First-principles data

r²SCAN+rVV10 gives acetone adsorbed on Si0.5Ge0.5(100)-(2×1), with one H on each dimer atom (molecularly adsorbed at 0.82 per nm²) (remark: not checked against measurements; one random arrangement of the alloy; at best metastable, as a reacted form is lower in r2SCAN+rVV10) an adsorption energy (negative if bound) of -0.37 eV.

r²SCAN+rVV10 predicts that adsorbed SiH2Cl2 on an isolated S-deficient MoS2 monolayer, one out of every 16 upper-face S atoms being absent (molecularly adsorbed at 0.72 per nm²) (remark: not checked against measurements) has an adsorption energy (negative if bound) of -0.37 eV.

RPBE-D3//r²SCAN+rVV10 gives NH adsorbed on β-Si3N4(0001) with 6.0 NH2 and 6.0 NH per nm² (molecularly adsorbed at 0.67 per nm²) (remark: not checked against measurements; at best metastable, as a reacted form is lower in r2SCAN+rVV10) an adsorption energy (negative if bound) of -1.32 eV.

HSE06-D3//r²SCAN+rVV10 predicts that RuCp2 adsorbed on dried amorphous SiO2, with strained, exposed Si and 1.4 free OH per nm² (molecularly adsorbed at 0.69 per nm²) (remark: the same calculation in r2SCAN+rVV10 missed its lab check; one small patch, and a learned potential made the glass; the surface is metastable, as it has a lower form) has an adsorption energy (negative if bound) of -0.87 eV.